ScAlRhTa3O6F12 (P-1) by HSE06 → calculated band gap 2.82 eV